{"formula": "tetragonal calcium lanthanum yttrium carbide (CaLa₃Y₄C₁₆)", "sg": "I4mm, no. 107", "xc": "r²SCAN", "density ρ [g/cc]": 4.519, "⟨dNN⟩ [angstrom]": 1.699, "lattice constant a [angstrom]": 5.388, "c lattice constant [angstrom]": 25.43, "avg. distance from La to its 10 NNs [angstrom]": 2.745, "avg. distance from Ca to its 10 NNs [angstrom]": 2.730}
{"formula": "monoclinic MnCoFe₄Pt₂Pd₂Ni₂", "sg": "Pm, no. 6", "xc": "MACE-MPA-0 (machine-learned potential)", "polycrystalline transverse sound velocity [km s⁻¹]": 2.415, "Debye temperature from elastic constants [K]": 340.3}
{"formula": "hcp Fe", "case": "point defect Sc_Fe, 1 of 36 replaced", "xc": "r²SCAN", "lattice constant a [angstrom]": 2.551, "c lattice constant [angstrom]": 4.404, "average of the 12 shortest interatomic distances from the doping site [angstrom]": 2.681, "change in cell volume per atom [%]": 25.84}
{"formula": "tetragonal ordered Cs₁.₅Rb₀.₅Te", "sg": "P-4m2, no. 115", "case": "neutral point defect Vac_Cs (site 2 of 3), supercell of 24 atoms", "xc": "HSE", "calculated widest gap in the density of states around EF [eV]": 2.325, "total magnetic moment per cell [μB]": 1, "maximum site-projected spin moment [μB]": 0.170}
{"formula": "triclinic Sr₄Pt₄InGaSn₆", "sg": "P1, no. 1", "xc": "PET-MAD-S 1.6 (machine-learned potential)", "ΔEf [eV/atom]": -0.80}
{"formula": "tetragonal niobium ruthenium germanide (NbRu₃Ge₂)", "sg": "P4/mmm, no. 123", "case": "(110) face, 8.5-Å-thick slab", "xc": "GGA-PBEsol", "near-Fermi-level density of states (DOS, window half-width ≈ 0.2 eV) [states/eV per atom]": 0.456}
{"formula": "monoclinic magnesium cadmium mercury telluride (MgCdHgTe₃)", "sg": "Cm, no. 8", "case": "point defect Al_Hg, 1 of 6 replaced", "xc": "GGA-PBEsol", "remark": "doubtful", "substitution energy E_sub [eV]": 0.08}
{"formula": "orthorhombic calcium lead hafnium oxide (CaPbHf₂O₆)", "sg": "Imm2, no. 44", "case": "point defect Sr_Ca, 1 of 4 replaced", "xc": "HSE", "calculated widest gap in the density of states around EF [eV]": 4.521, "calculated energy of the lowest unoccupied state relative to the highest occupied state [eV]": 4.521}
{"formula": "MoMn2B4", "sg": "Immm", "case": "(100) surface, 7.5 Å film", "xc": "HISS", "remark": "doubtful: it includes the strain energy of another functional's geometry", "surface formation energy [J/m²]": 2.88}
{"formula": "monoclinic InSbSe", "sg": "Cm, no. 8", "case": "point defect Te_Se (site 2 of 2), 1 of 12 replaced", "xc": "evGW@r2SCAN", "calculated widest gap in the density of states around EF [eV]": 1.882, "calculated energy of the lowest unoccupied state relative to the highest occupied state [eV]": 1.882}
{"formula": "MoRuGe2", "sg": "P21", "xc": "GGA-PBEsol", "near-Fermi-level density of states (DOS, window half-width ≈ 0.4 eV) [states/eV per atom]": 0.666, "ΔH_mix relative to RuGe (P213) and MoGe (P213) [meV atom⁻¹]": 16.72}
{"formula": "Mg₂SeI₂", "case": "point defect Sb_Se in a sheet, 1 of 7 replaced", "xc": "HSE", "conduction band minimum below the vacuum level [eV]": 4.83}